Computed values

compound & system & theory & remark & result \\
\hline
Si$_2$N$_2$O glass & reaction Si-N + HF → Si-F + H-N of one molecule with one Si-N bond, at one 1.73 Å bond picked for a low transition state, with the attacked Si bonded to 3 O and 1 N, and the leaving N to 3 Si at angles of 116° and 123° to the bond, at the transition state & r2SCAN+rVV10 & a learned potential made the glass; other bonds change too; the highest of 2 saddles; the attacked bond doesn't fully break & Bader charge on the attacked Si atom 3.22 e; Bader effective charge of the departing N atom -2.21 e; net atomic charge of the molecule's F from Bader analysis -0.80 e; net atomic charge of the transferred H from Bader analysis 0.62 e \\
clean (100) facet of TiN & ordered monolayer of the phosphonic acid C4H11O3P (R-PO(OH)2 → RPO3* + H2, R = butyl), 3.2 × 10¹⁴ molecules/cm², 2 per cell & BEEF-vdW on rev-vdW-DF2 geometries & this kind of calculation missed its lab check; such changes were mostly too negative & overlayer-induced change in work function ΔW 0.98 eV \\
wurtzite BeO doped with 41.7% Zn on the cation sites & 0 GPa, Be$_{28}$Zn$_{20}$O$_{48}$ quasirandom supercell, single configuration & PBEsol & not checked against measurements & cell length a 2.916 Å; unit-cell edge c 4.730 Å \\
α-cristobalite SiO2(101) with 4.9 single silanols per nm² & O atom (in C3H9HfO3; bonded to C and Hf; accepting an H bond from O; one of 3 alike) of the adsorbed product of the step O-H* + Hf(OMe)4 → O-Hf(OMe)3* + MeOH, coverage 0.61 per nm² & r2SCAN+rVV10 & the product may have lower forms & bond length d(O-C) 1.42 Å; bond length d(O-Hf) 2.03 Å; H-to-acceptor distance in the hydrogen bond received from oxygen 1.80 Å; height above the topmost non-hydrogen atom of the adsorbate-free surface 1.4 Å \\
gas-phase reaction e + RuHCl₃ → RuCl₃ + H⁺ + 2e & - & B2GP-PLYP-D3(BJ)//ωB97X-D3(BJ) & not checked against measurements; a ground state's spin is unsure & minimum energy thermochemically required for the reaction at 0 K 15.99 eV \\
a Si dangling bond (backed by three N) near the interface of Si3N4 on the polar faces of GaN & 5.1 Å into the amorphous Si3N4 from interface 2, the N face, (000-1), of GaN against Si3N4, total charge 0, reaction: Si• + HF → Si-F + H & r2SCAN + transition-state theory with a kT/h prefactor & one path at one site in one model; a higher saddle may be missing; more than one step, with one saddle converged; not checked against measurements & common logarithm of the zero-point-corrected back-reaction rate in s⁻¹ at 125 °C 6.4; common logarithm of the zero-point-corrected back-reaction rate in s⁻¹ at 400 °C 9.3 \\
the aqueous half-reaction [Co(C5H7O2)(H2O)4]²⁺ + e⁻ ⇌ [Co(C5H7O2)(H2O)4]⁺ & ligand, in any protonation state: acetylacetonate & r2SCAN-D4/SMD//B3LYP-D4 with no outer waters and a literature proton hydration energy & the same calculation in ωB97M-V/SMD missed its lab check; the method's mean absolute error on like measurements is 0.26 V; a ligand is largely a radical, so the oxidation state is only formal & standard electrode potential vs SHE 1.36 V \\
InGaZnO$_4$ in the amorphous phase & O atom (neighbours Ga at 1.98 Å (which has 4 O), In at 2.13 Å (5 O), Zn at 2.16 Å (5 O), In at 2.20 Å (5 O); 2.27 Å from the defect) at an O vacancy (charge +2; the missing O was bonded to 1 In, 2 Ga and 1 Zn; nearest metals Ga at 2.3 Å, In at 2.4 Å, Ga at 2.5 Å, Ga at 2.8 Å and Zn at 2.9 Å) & r2SCAN & such values missed their lab check; a learned potential made the glass & C_Q (e²qQ/h) of ¹⁷O 3.24 MHz; asymmetry parameter η of the electric field gradient tensor 0.06 \\